First-principles data

Crystal; Space group; Theory; Remark; Energy of mixing from ZrGeS3Se and ZrPbS3Se in the Cmc21 structure [meV/atom]
Zr2PbGeS6Se2; Cm; r2SCAN+D3(BJ); doubtful: the cell and its end members may not have kept one structure; 16.12